Simulation summary

compound, symmetry, case, experiment, functional, result
Mn2O2(SO4), #111, -, -, DFT (PBE), formation enthalpy -1.44 eV/atom
Ni2Co3O8, R-3m, element: Li, -, r²SCAN+U, average lithium insertion voltage 4.31 V; Li insertion capacity 62 mAh/g
Pr2ScMoO6 (praseodymium scandium molybdenum oxide), #14, -, -, r2SCAN meta-GGA, volume per atom 13.2 A^3/atom
Mg3ZnO3F2, #156, -, -, r²SCAN+rVV10, incompressibility 80 GPa
Bi2O2S (bismuth oxysulfide), #58, -, -, HSE06 hybrid DFT, calculated energy band gap 1.53 eV
Rb3Cu3P2, R-3m, -, -, r2SCAN meta-GGA, density ρ 4.12 g cm⁻³; ΔE vs. competing phases -40 meV atom⁻¹; cohesion energy 2.97 eV/atom
KWSbO6, #46, -, -, r2SCAN meta-GGA, net spin moment 0.00 μB per atom
KN3 (potassium azide), #58, -, KN3 (I4/mcm): density = 2.038 g/cm³, PBE0, calculated E_g (direct) 6.64 eV; density ρ 1.66 g cm⁻³
Li3SbS4 (lithium thioantimonate), #31, -, -, r²SCANh, calculated energy band gap 3.36 eV
MgRh6Si4, P-6m2, -, -, r2SCAN meta-GGA, volume per atom 14.0 A^3/atom
BeCrF6 (beryllium chromium fluoride), #5, -, -, r²SCAN+U, volume per atom 13.0 A^3/atom
Ru-Ga compound RuGa2, #70, -, -, r2SCAN meta-GGA, density ρ 9.51 g cm⁻³; ΔE vs. competing phases -64 meV atom⁻¹; cohesion energy 4.42 eV/atom